Calculated properties

rhombohedral Fe4Co8Ga3Si [R-3m] by r2SCAN => μ_0M_s 1.37 T, P(E_F) 51 %
V2O5 [P21/c] by r²SCAN+rVV10 => C11 102 GPa, C12 7.6 GPa, C13 8.9 GPa, C22 62.5 GPa, C23 19.1 GPa, C33 71.4 GPa
tetragonal K2PbHgF6 [P4mm] by r2SCAN => Hg 5d orbital occupancy per atom 9.9, centre of gravity of the occupied Hg 5d states with respect to the top of the valence band -4.94 eV, F 2p orbital occupancy per atom 5.7, centre of gravity of the occupied F 2p states with respect to the top of the valence band -3.31 eV
cubic TiTaNbIr [F-43m] by r2SCAN (remark: metallic, and in good metals electrons carry most of the heat) => electron thermal conductivity k_e at 300 K (WF law) 40 W/(m·K), Pugh ratio (K/G) 2.54, longitudinal speed of sound 5.07 km s⁻¹, transverse wave speed c_T 2.58 km s⁻¹, mean sound velocity v_m 2.89 km s⁻¹, Debye temperature θ_D 340 K, amorphous limit of the lattice thermal conductivity 0.89 W/(m·K)
monoclinic C2O2Cl4 [P21/c] by r²SCAN+rVV10 => computed min. direct gap 5.16 eV
tetragonal NiRh2 [P4/nmm] by r2SCAN => real part of the relative permittivity at 633 nm -30, imaginary part of the dielectric constant at a wavelength of 633 nm 29
monoclinic AgFeGe2O6 [C2/c] by r²SCAN+U => Ag 4d orbital occupancy per atom 9.9, centre of gravity of the occupied Ag 4d states with respect to the top of the valence band -0.98 eV, Fe 3d orbital occupancy per atom 5.6, centre of gravity of the occupied Fe 3d states with respect to the top of the valence band -6.24 eV, Ge 4s orbital occupancy per atom 0.5, centre of gravity of the occupied Ge 4s states with respect to the top of the valence band -8.27 eV
orthorhombic Zn2TaN3 [Cmc21] by r2SCAN => hole effective mass along the a axis 1.1 mₑ, hole effective mass along the c axis 2.0 mₑ, effective mass of holes in the b direction 3.8 mₑ
monoclinic Zr5Ru [C2/m] by r2SCAN => computed band gap 0.00 eV
trigonal Li3Nb6O11 [P-3m1] by r2SCAN => Pugh ratio (K/G) 1.88, longitudinal speed of sound 6.27 km s⁻¹, transverse wave speed c_T 3.50 km s⁻¹, mean sound velocity v_m 3.90 km s⁻¹, Debye temperature θ_D 512 K, amorphous limit of the lattice thermal conductivity 1.4 W/(m·K)
hexagonal Ti6NiP2 [P-62m] by r2SCAN => plasma frequency ω_p 3.08 eV, Fermi velocity v_F (rms) 2.55 ×10⁵ m/s, product of resistivity and mean free path 13.7 ×10⁻¹⁶ Ω m², minimum plasma frequency 1.98 eV, maximum plasma energy ħω_p 4.55 eV, ρλ along the most favorable axis 6.49 ×10⁻¹⁶ Ω m²
monoclinic CuTa2S6 [C2/m] by r²SCAN+rVV10 => Cu 3d PDOS at E_F (states/eV/Cu atom) 0.41, Ta 5d PDOS at E_F (states/eV/Ta atom) 0.48, S 3p PDOS at E_F (states/eV/S atom) 0.28